Relaxed structures from a DFT study of randomly placed Sn atoms on Ta sites in Ta (Im-3m); 12.0 per 100 lattice sites

They can include metastable forms, forms that only their symmetry keeps from distorting, and reference structures, such as a clean host or a free molecule. Many lattices were held, and may come from another functional. Learned potentials proposed many of the starting structures, and made any amorphous part.

A periodic cell (24 Sn and 176 Ta atoms), relaxed in PBEsol with the lattice free:
200
Lattice="-3.2992 -6.5722 -13.2566 3.2923 -13.1489 6.632 -14.8002 -1.6462 4.9613" pbc="T T T"
Ta -4.967 -8.217 -11.602
Ta -3.37 -9.91 -10.009
Ta -6.577 -6.537 -9.972
Ta -6.575 -9.822 -9.949
Ta -3.461 -6.582 -9.93
Ta -11.603 -8.204 -8.357
Sn -1.628 -14.885 -8.345
Ta -8.1 -11.501 -8.28
Ta -4.963 -11.526 -8.297
Ta -1.715 -11.52 -8.335
Ta -14.773 -8.278 -8.274
Sn -1.783 -8.267 -8.324
Ta -8.199 -8.165 -8.349
Ta -4.968 -8.22 -8.257
Ta -4.961 -4.884 -8.282
Ta -9.887 -13.15 -6.668
Sn -9.875 -9.856 -6.659
Ta -6.587 -6.586 -6.665
Ta -0.035 -19.69 -6.551
Ta -6.641 -16.484 -6.555
Ta -3.283 -16.473 -6.577
Ta -6.613 -13.1 -6.57
Ta -3.323 -13.121 -6.604
Ta -13.142 -9.902 -6.606
Ta -6.58 -9.86 -6.622
Ta -3.329 -9.935 -6.601
Ta -16.474 -9.823 -6.587
Ta -13.184 -6.597 -6.619
Ta -9.863 -6.627 -6.632
Ta -3.34 -6.53 -6.614
Sn -13.126 -13.093 -6.545
Ta -1.595 -8.339 -5.063
Ta -8.225 -18.094 -4.967
Ta -5.025 -18.078 -4.952
Ta -1.668 -18.052 -4.972
Ta -14.789 -14.811 -4.981
Ta -4.953 -14.798 -4.955
Ta -1.686 -14.808 -5.012
Ta -8.195 -14.706 -4.958
Ta -1.7 -11.508 -4.99
Ta -5.007 -8.276 -5.039
Ta -8.182 -5.008 -5.03
Ta -5.022 -4.866 -5.017
Ta -1.682 -4.803 -4.992
Ta -11.477 -14.789 -4.885
Ta -14.811 -11.461 -4.93
Ta -11.454 -11.488 -4.862
Ta -8.208 -11.538 -4.911
Ta -4.955 -11.514 -4.939
Ta -14.673 -8.295 -4.93
Ta -11.562 -8.191 -4.913
Ta -8.183 -8.146 -4.916
Ta -13.129 -13.126 -3.367
Sn -3.281 -6.606 -3.438
Ta -16.544 -6.469 -3.406
Ta -9.914 -19.713 -3.324
Ta -6.602 -19.725 -3.302
Ta -13.111 -16.515 -3.348
Ta -6.596 -16.424 -3.31
Ta -3.338 -16.447 -3.333
Ta -0.082 -16.327 -3.274
Ta -9.841 -13.175 -3.285
Ta -3.296 -13.17 -3.337
Sn -0.012 -13.154 -3.306
Ta -6.552 -13.135 -3.274
Ta -13.112 -9.887 -3.273
Ta -6.587 -9.874 -3.318
Ta -0.046 -9.912 -3.324
Ta -9.824 -9.835 -3.292
Ta -3.295 -9.833 -3.339
Ta -9.865 -6.558 -3.331
Ta -6.56 -6.589 -3.314
Ta -13.103 -6.528 -3.34
Ta -6.608 -3.307 -3.321
Ta -3.344 -3.313 -3.328
Sn -9.812 -16.424 -3.159
Ta -11.446 -11.543 -1.754
Ta -4.968 -18.103 -1.667
Sn -14.701 -14.74 -1.685
Ta -14.823 -11.648 -1.713
Ta -8.211 -11.51 -1.652
Ta -4.912 -11.48 -1.659
Ta -4.975 -8.258 -1.67
Ta -1.605 -8.293 -1.688
Ta -11.416 -8.169 -1.69
Sn -14.873 -8.046 -1.711
Ta -14.8 -4.916 -1.688
Ta -4.984 -4.925 -1.673
Ta -1.59 -4.938 -1.667
Sn -1.649 -1.627 -1.674
Ta -8.19 -18.184 -1.576
Ta -14.792 -18.144 -1.62
Ta -11.541 -18.113 -1.605
Ta -11.581 -14.753 -1.59
Ta -4.931 -14.784 -1.641
Ta -1.731 -14.806 -1.618
Ta -1.721 -11.449 -1.629
Ta -8.198 -8.201 -1.649
Ta -11.538 -4.99 -1.615
Ta -8.154 -4.983 -1.591
Ta -8.135 -14.723 -1.545
Sn -13.15 -9.965 -0.095
Ta -13.106 -16.502 -0.023
Ta -6.593 -16.455 -0.022
Ta -9.87 -16.418 0.015
Ta -3.339 -16.443 -0.03
Ta -0.009 -16.409 -0.013
Ta -13.065 -13.084 0.046
Ta -9.861 -13.141 0.003
Ta -6.571 -13.109 0.017
Ta -3.271 -13.143 0.006
Ta -9.847 -9.877 0.004
Ta -6.597 -9.871 -0.029
Ta -3.284 -9.854 -0.016
Ta -0.011 -9.912 0.039
Ta -13.124 -6.552 0.014
Ta -9.869 -6.576 -0.008
Ta -6.544 -6.59 0.027
Ta -9.867 -3.293 -0.041
Ta -6.555 -3.282 0.002
Ta -3.29 -3.32 0.018
Ta 0.066 -3.286 0.036
Sn -0.01 -13.144 0.103
Sn -3.29 -6.595 0.07
Ta -0.022 -6.522 0.076
Sn -13.143 -19.762 0.171
Ta -4.917 -14.792 1.544
Ta -11.56 -8.279 1.549
Ta -8.251 -18.129 1.563
Ta -8.23 -14.771 1.598
Ta -4.998 -11.479 1.642
Ta -4.937 -8.385 1.64
Ta -8.223 -8.246 1.594
Ta -14.864 -8.132 1.593
Ta -14.756 -4.973 1.636
Ta -8.207 -4.867 1.592
Ta -11.601 -4.812 1.556
Ta -4.939 -4.783 1.645
Ta -11.438 -18.03 1.695
Ta -1.684 -14.929 1.679
Ta 1.665 -14.867 1.702
Ta -11.502 -14.781 1.666
Ta -11.445 -11.513 1.681
Ta -8.221 -11.484 1.681
Ta -1.682 -11.411 1.665
Ta -1.594 -8.289 1.701
Ta -1.641 -4.887 1.674
Ta -8.19 -1.712 1.719
Ta -4.962 -1.638 1.664
Ta 1.662 -11.493 1.752
Sn -10.047 -6.527 3.159
Ta -3.336 -6.529 3.211
Ta -13.118 -16.459 3.327
Sn -6.558 -16.46 3.306
Ta -9.875 -16.449 3.296
Ta -13.08 -13.151 3.299
Ta -9.861 -13.189 3.275
Ta -6.556 -13.2 3.346
Sn -3.283 -13.169 3.325
Ta -0.066 -13.098 3.305
Ta -0.026 -9.961 3.271
Ta -3.342 -9.913 3.277
Sn -13.232 -9.811 3.328
Ta -9.863 -9.803 3.273
Ta -6.59 -9.835 3.346
Ta -13.164 -6.594 3.296
Sn -6.468 -6.565 3.278
Ta 0.003 -6.529 3.297
Ta -9.877 -3.321 3.308
Ta -6.573 -3.302 3.345
Ta -13.206 -3.246 3.323
Ta -8.339 -8.123 4.835
Ta -8.323 -14.816 4.933
Ta -8.232 -11.503 4.895
Ta -4.772 -8.187 4.927
Ta -8.283 -4.951 4.883
Ta -4.845 -14.883 5.029
Ta -1.611 -14.87 5.01
Ta -11.503 -14.769 4.993
Ta -4.937 -11.49 4.978
Ta -1.622 -11.47 5.033
Ta 1.67 -11.513 4.952
Ta -11.521 -8.196 5.029
Sn -1.74 -8.23 4.96
Ta -11.608 -4.835 5.001
Sn -11.389 -11.553 5.072
Sn -6.584 -9.686 6.488
Ta -9.912 -16.431 6.586
Sn -6.587 -13.257 6.608
Ta -3.293 -13.144 6.627
Ta -13.188 -9.841 6.617
Ta -9.791 -9.745 6.635
Ta -13.13 -6.574 6.634
Ta -9.735 -13.199 6.695
Ta -0.01 -13.082 6.672
Ta -11.507 -14.793 8.187
Ta -11.411 -11.479 8.163
Ta -8.15 -11.394 8.22
Ta -8.187 -14.946 8.308
Sn -9.823 -13.161 9.847

A periodic cell (24 Sn and 176 Ta atoms), relaxed in PBEsol with the lattice free:
200
Lattice="-0.0081 -6.5794 -13.2051 -13.1975 -6.5771 3.2919 -6.6179 13.1771 -6.6155" pbc="T T T"
Sn -8.242 4.895 -18.18
Ta -16.518 0.016 -16.512
Ta -3.319 -0.009 -16.491
Ta -13.26 0.059 -16.49
Ta -9.873 0.061 -16.46
Ta -13.22 3.305 -16.495
Ta -9.955 3.253 -16.495
Ta -6.541 3.281 -16.468
Ta -6.598 6.631 -16.486
Ta -8.23 4.932 -14.972
Ta -18.192 -1.58 -14.912
Ta -14.842 -1.586 -14.888
Ta -11.615 1.604 -14.889
Ta -8.183 1.628 -14.892
Ta -11.59 4.98 -14.931
Ta -4.968 4.951 -14.854
Ta -11.578 -1.637 -14.838
Ta -8.304 -1.598 -14.78
Ta -4.944 -1.63 -14.818
Ta -18.223 1.563 -14.826
Ta -14.814 1.604 -14.779
Ta -4.997 1.579 -14.806
Sn -16.513 -3.288 -13.207
Ta -13.227 -3.286 -13.181
Ta -9.933 -3.307 -13.211
Ta -6.631 -3.339 -13.219
Ta -3.324 -3.297 -13.183
Ta -16.516 -0.003 -13.206
Ta -13.218 0.007 -13.212
Ta -9.941 0.024 -13.229
Ta -6.612 -0.015 -13.207
Ta -3.348 -0.042 -13.225
Ta -16.522 3.326 -13.247
Ta -13.211 3.331 -13.201
Sn -9.886 3.324 -13.232
Ta -6.573 3.306 -13.213
Ta -9.78 6.469 -13.159
Sn -6.633 6.613 -13.208
Ta -13.337 -6.525 -13.144
Ta -14.874 -8.245 -11.568
Ta -11.592 -8.226 -11.555
Ta -11.587 -5.031 -11.622
Ta -8.35 -5.008 -11.592
Ta -4.856 -4.964 -11.601
Ta -1.668 -4.947 -11.559
Ta -11.616 -1.555 -11.618
Ta -8.281 -1.597 -11.647
Ta -4.924 -1.634 -11.618
Ta -11.568 1.626 -11.578
Ta -18.144 1.702 -11.631
Ta -14.884 1.658 -11.607
Ta -4.978 1.663 -11.569
Ta -14.89 4.955 -11.569
Ta -4.937 -8.302 -11.539
Ta -8.263 -8.22 -11.523
Ta -14.842 -4.944 -11.474
Ta -14.822 -1.584 -11.503
Ta -1.68 -1.631 -11.528
Ta -8.224 1.584 -11.547
Ta -4.914 4.923 -11.515
Ta -11.605 4.953 -11.525
Ta -8.265 8.289 -11.529
Ta -8.209 4.912 -11.446
Sn -6.638 -3.344 -10.052
Ta -6.622 -6.591 -9.973
Ta -13.173 -3.25 -9.982
Ta -3.337 -3.29 -9.962
Ta -16.556 0.084 -9.969
Ta -13.272 3.221 -10
Ta -9.855 3.244 -9.984
Ta -16.592 3.253 -9.99
Ta -9.81 6.625 -9.989
Ta -13.209 6.659 -9.985
Ta -13.246 -9.882 -9.888
Ta -13.162 -6.657 -9.935
Ta -9.92 -6.6 -9.914
Ta -3.282 -6.598 -9.942
Ta -16.581 -3.261 -9.916
Sn -10.021 -3.251 -9.928
Ta -9.905 0.004 -9.91
Ta -6.631 0.032 -9.945
Ta -3.382 -0.007 -9.899
Ta -13.166 0.111 -9.92
Ta -19.768 3.25 -9.857
Ta -6.568 3.289 -9.925
Ta -6.574 6.606 -9.884
Ta -6.578 9.946 -9.936
Sn -9.893 -9.895 -9.777
Sn -11.526 4.929 -8.411
Ta -8.184 8.319 -8.358
Sn -14.841 -4.993 -8.289
Ta -11.601 -4.962 -8.252
Ta -1.716 -4.889 -8.292
Ta -8.21 -1.61 -8.26
Sn -14.853 -1.52 -8.267
Ta -14.898 1.687 -8.281
Ta -11.563 1.719 -8.298
Ta -8.314 1.697 -8.349
Ta -4.894 1.722 -8.295
Ta -8.231 4.909 -8.3
Ta -18.145 4.976 -8.279
Sn -14.983 4.987 -8.322
Ta -11.617 -8.189 -8.202
Ta -8.177 -8.153 -8.238
Sn -4.856 -5.105 -8.163
Ta -8.265 -4.944 -8.237
Sn -1.574 -1.668 -8.237
Ta -11.596 -1.563 -8.204
Sn -5.001 -1.571 -8.189
Ta -18.111 1.703 -8.208
Ta -4.961 4.952 -8.236
Ta -11.534 8.145 -8.226
Ta -4.98 8.239 -8.235
Ta -13.177 -9.931 -6.661
Ta -9.944 -3.286 -6.676
Ta -10.002 0.095 -6.654
Ta -13.228 3.294 -6.652
Ta -9.935 9.842 -6.674
Ta -6.548 9.864 -6.661
Ta -13.14 -6.611 -6.628
Ta -9.94 -6.598 -6.632
Ta -16.502 -3.275 -6.58
Ta -13.178 -3.257 -6.588
Ta -6.615 -3.349 -6.591
Ta -16.566 0.092 -6.551
Ta -3.225 0.104 -6.569
Ta -13.2 0.17 -6.566
Sn -6.633 0.284 -6.558
Ta -16.541 3.301 -6.56
Ta -9.903 3.294 -6.602
Ta -6.632 3.331 -6.596
Ta -3.303 3.307 -6.634
Ta -13.208 6.585 -6.615
Ta -6.613 6.596 -6.601
Ta -16.554 6.67 -6.551
Sn -9.732 6.722 -6.57
Ta -6.626 -6.634 -6.547
Ta -3.335 -3.258 -6.549
Ta -11.65 -4.986 -5.064
Ta -8.237 -4.987 -5.07
Ta -11.556 -8.244 -4.962
Ta -4.872 -5.011 -5.039
Ta -14.854 -4.935 -5.002
Ta -14.866 -1.604 -4.975
Ta -11.631 -1.578 -5.035
Sn -8.308 -1.574 -5.046
Ta -4.882 -1.579 -4.997
Ta -1.645 -1.636 -4.97
Ta -14.903 1.716 -4.954
Ta -8.261 4.935 -4.952
Ta -18.157 4.997 -4.962
Ta -4.94 4.992 -4.984
Ta -5.001 8.18 -5
Ta -11.57 1.722 -4.937
Ta -4.83 1.687 -4.905
Ta -8.402 1.753 -4.935
Ta -14.886 4.982 -4.947
Ta -14.759 8.177 -4.946
Ta -11.588 8.278 -4.924
Ta -8.156 8.313 -4.862
Sn -11.622 4.877 -4.811
Ta -9.987 -6.516 -3.388
Sn -10.026 -3.409 -3.439
Ta -13.25 -3.301 -3.38
Ta -13.281 0.076 -3.411
Ta -13.146 -6.51 -3.267
Sn -6.436 -3.369 -3.315
Ta -3.293 -3.3 -3.333
Ta -16.498 0.018 -3.33
Ta -6.595 0.011 -3.295
Ta -3.284 -0.008 -3.317
Ta -9.93 0.058 -3.323
Ta -16.531 3.316 -3.31
Sn -6.618 3.276 -3.26
Ta -3.269 3.324 -3.302
Ta -6.602 6.571 -3.307
Ta -13.349 3.242 -3.194
Ta -9.896 3.267 -3.228
Ta -8.292 -1.703 -1.779
Ta -14.842 -4.896 -1.65
Ta -8.232 -4.947 -1.719
Ta -4.859 -1.671 -1.665
Ta -1.67 -1.654 -1.657
Ta -14.896 -1.62 -1.663
Sn -11.733 -1.524 -1.671
Ta -14.864 1.6 -1.67
Ta -4.855 1.654 -1.669
Ta -11.624 -4.969 -1.625
Ta -8.359 1.582 -1.628
Ta -1.659 1.624 -1.636
Ta -11.597 1.658 -1.615
Ta -13.216 -6.587 -0.01
Ta -13.252 -3.323 0.015
Sn -9.824 -3.347 0.027
Ta -6.599 -3.314 -0.04
Ta -9.897 -0.072 -0.016
Sn -6.582 -0.044 -0.048
Ta -3.297 0.005 -0.026
Ta -11.622 -4.923 1.656
Ta -13.18 -6.548 3.253

A periodic cell (24 Sn and 176 Ta atoms), relaxed in PBEsol with the lattice free:
200
Lattice="-0.0173 -6.5893 13.2201 -0.0022 -13.1921 -6.6167 16.4653 0.011 -0.0163" pbc="T T T"
Ta 6.575 -13.204 -6.588
Ta 16.394 -13.116 -6.593
Sn 3.38 -13.217 -6.441
Ta 14.844 -11.517 -4.971
Ta 1.672 -11.437 -4.954
Ta 11.446 -11.618 -4.882
Ta 4.997 -11.484 -4.855
Sn 8.249 -11.524 -4.949
Sn 0.061 -13.182 -3.326
Ta 3.302 -13.192 -3.317
Ta 9.857 -13.246 -3.267
Ta 13.152 -13.18 -3.342
Ta 3.318 -9.866 -3.3
Ta 13.159 -9.905 -3.294
Ta 16.449 -9.859 -3.297
Ta 9.904 -9.825 -3.267
Ta 3.331 -6.631 -3.255
Ta 6.592 -6.602 -3.294
Ta 9.864 -6.568 -3.284
Ta 13.168 -6.575 -3.295
Ta 6.58 -13.251 -3.237
Ta 6.605 -9.85 -3.215
Ta 16.42 -6.61 -3.237
Ta 8.221 -14.834 -1.669
Ta 11.498 -14.819 -1.709
Ta 14.837 -14.794 -1.704
Ta 4.906 -11.513 -1.671
Ta 8.229 -11.522 -1.653
Ta 11.521 -11.532 -1.705
Ta 14.808 -8.25 -1.665
Ta 1.665 -8.239 -1.679
Ta 11.52 -8.199 -1.67
Ta 1.628 -4.914 -1.686
Ta 8.243 -4.946 -1.653
Ta 11.491 -4.9 -1.658
Ta 14.781 -4.94 -1.652
Ta 1.685 -14.882 -1.623
Ta 4.902 -14.862 -1.644
Ta 1.741 -11.51 -1.641
Ta 14.773 -11.489 -1.645
Ta 4.948 -8.216 -1.616
Ta 8.242 -8.205 -1.637
Ta 4.998 -5.007 -1.585
Ta 13.129 -13.151 -0.058
Ta 6.52 -13.12 -0.077
Ta 9.922 -13.103 -0.13
Ta 0.115 -9.946 -0.103
Ta 13.094 -9.867 -0.05
Ta 0.043 -6.505 -0.07
Ta 13.116 -6.536 -0.081
Ta 0.011 -13.171 -0.043
Ta 3.308 -13.166 -0.027
Ta 3.308 -9.855 0.044
Ta 6.57 -9.888 0
Ta 9.847 -9.862 -0.036
Ta 3.269 -6.587 0
Ta 6.615 -6.611 0.03
Ta 9.882 -6.579 0.012
Ta 3.34 -3.314 0.002
Ta 9.863 -3.27 -0.006
Ta 13.162 -3.314 -0.005
Ta 16.414 -3.321 0.005
Ta 9.921 -0.039 -0.013
Ta 6.591 -3.326 0.058
Sn 8.278 -14.761 1.483
Ta 14.808 -14.726 1.482
Ta 14.867 -11.539 1.521
Ta 11.449 -11.431 1.539
Sn 14.896 -8.274 1.493
Ta 1.689 -14.792 1.553
Ta 4.951 -14.811 1.583
Ta 11.43 -14.813 1.596
Ta 1.646 -11.546 1.631
Ta 4.942 -11.548 1.632
Ta 8.213 -11.536 1.644
Ta 11.494 -8.252 1.608
Ta 1.632 -8.228 1.641
Ta 4.946 -8.235 1.644
Ta 8.233 -4.957 1.646
Ta 1.647 -4.913 1.636
Ta 4.968 -4.936 1.647
Ta 11.461 -4.906 1.597
Ta 14.818 -4.86 1.577
Ta 1.664 -1.757 1.64
Ta 8.235 -1.672 1.647
Ta 11.526 -1.651 1.638
Ta 14.768 -1.668 1.643
Ta 8.217 -8.22 1.664
Ta 5.003 -1.727 1.744
Sn 16.449 -16.44 3.047
Ta 16.416 -13.22 3.147
Sn 6.498 -16.633 3.247
Ta 3.302 -16.452 3.245
Ta 3.376 -13.28 3.211
Sn 13.074 -13.07 3.171
Ta 3.325 -9.903 3.234
Ta 9.841 -9.926 3.231
Ta 16.401 -9.907 3.248
Ta -0.008 -6.492 3.198
Ta 3.343 -6.543 3.225
Ta 9.92 -16.395 3.332
Ta 13.17 -16.434 3.262
Ta 6.573 -13.142 3.294
Ta 9.871 -13.103 3.292
Ta 6.556 -9.873 3.281
Ta 13.201 -9.92 3.251
Ta 6.541 -6.617 3.317
Ta 9.822 -6.583 3.259
Sn 13.165 -6.489 3.275
Ta -0.004 -3.307 3.283
Ta 3.29 -3.306 3.305
Ta 6.613 -3.32 3.334
Ta 9.865 -3.3 3.3
Ta 13.158 -3.286 3.3
Sn 1.611 -11.646 4.81
Ta 11.503 -18.121 4.919
Ta 14.825 -18.118 4.926
Ta 4.954 -14.869 4.867
Ta 11.532 -14.858 4.87
Ta 1.614 -14.835 4.923
Ta 4.935 -11.537 4.931
Ta 8.181 -11.496 4.929
Ta 14.823 -11.521 4.931
Sn 1.623 -8.169 4.896
Ta 14.871 -8.246 4.902
Ta 4.9 -4.98 4.942
Ta 14.924 -4.962 4.934
Ta 1.629 -4.94 4.948
Ta 11.415 -4.947 4.917
Ta 4.896 -18.185 4.999
Sn 1.635 -18.034 4.971
Sn 8.201 -14.846 5.035
Sn 14.802 -14.802 4.994
Ta 11.503 -11.447 4.959
Ta 4.879 -8.273 4.957
Ta 8.201 -8.276 4.953
Sn 11.417 -8.325 5.004
Ta 8.218 -4.973 4.956
Ta 8.22 -18.079 5.054
Ta 9.839 -3.361 6.523
Sn 13.199 -3.267 6.508
Ta 13.149 -19.757 6.593
Ta 9.97 -16.493 6.6
Ta 3.346 -16.428 6.621
Sn 3.4 -13.324 6.644
Ta 6.552 -13.173 6.634
Ta 16.43 -13.213 6.611
Ta 3.319 -9.954 6.611
Ta 6.515 -9.917 6.574
Ta 13.245 -9.898 6.575
Ta 16.448 -9.92 6.576
Ta 3.297 -6.622 6.639
Ta 6.578 -6.603 6.579
Ta 9.794 -6.569 6.57
Ta 13.216 -6.641 6.568
Ta 16.408 -6.567 6.636
Ta 0.016 -3.296 6.573
Ta 3.313 -3.338 6.603
Ta 6.524 -3.347 6.553
Ta 6.481 -16.465 6.662
Sn 13.051 -16.54 6.723
Sn 9.938 -13.085 6.695
Ta 13.102 -13.101 6.664
Ta 9.776 -9.926 6.689
Ta 0.017 -16.446 6.757
Ta 14.78 -11.558 8.238
Ta 8.155 -8.288 8.209
Ta 11.526 -8.271 8.235
Ta 4.978 -8.22 8.22
Ta 14.783 -8.2 8.216
Ta 1.702 -5.032 8.182
Ta 4.863 -5.025 8.203
Ta 14.786 -4.978 8.224
Ta 8.219 -4.945 8.199
Ta 1.596 -14.844 8.299
Ta 8.206 -14.839 8.29
Ta 14.784 -14.792 8.314
Ta 5.007 -11.57 8.263
Ta 8.132 -11.481 8.327
Ta 11.553 -11.432 8.343
Ta 1.596 -8.27 8.28
Sn 11.493 -4.992 8.264
Ta 5.012 -14.876 8.356
Ta 11.505 -14.793 8.361
Sn 1.526 -11.52 8.385
Ta 6.581 -9.882 9.938
Ta 9.88 -9.863 9.925
Ta 16.208 -9.865 9.891
Ta 13.186 -9.818 9.919
Ta -0.01 -6.592 9.87
Ta 3.263 -6.617 9.878
Ta 6.578 -6.565 9.93
Ta 13.225 -6.583 9.928
Sn 3.481 -9.873 9.953
Sn 9.735 -6.693 10.009
Sn 1.49 -8.315 11.565
Ta 5.058 -8.172 11.589
Ta 11.576 -8.243 11.602
Ta 14.78 -8.17 11.599
Ta 8.101 -8.312 11.664
